Simulation summary

* La2IrB10 [Pbam], 193Ir Mössbauer spectrum: DFT (r2SCAN) QS(Ir) -0.91 mm/s, principal EFG component Vzz at the Ir site -5.65 ×10²¹ V/m², EFG asymmetry parameter η at the Ir site 0.54
* NiRuIrPt [P4mm], 193Ir Mössbauer spectrum: DFT (r2SCAN) QS(Ir) 0.62 mm/s, principal EFG component Vzz at the Ir site 4.00 ×10²¹ V/m², EFG asymmetry parameter η at the Ir site 0.00
* CsAuTiSe3 [C2/m], 197Au nuclear gamma resonance (NGR) spectrum: r2SCAN+rVV10 QS(Au) -5.32 mm/s, principal EFG component Vzz at the Au site -49.4 ×10²¹ V/m², EFG asymmetry parameter η at the Au site 0.29
* Mg2AuGa2 [C2/m], 197Au nuclear gamma resonance (NGR) spectrum: DFT (r2SCAN) QS(Au) -2.36 mm/s, principal EFG component Vzz at the Au site -20.0 ×10²¹ V/m², EFG asymmetry parameter η at the Au site 0.84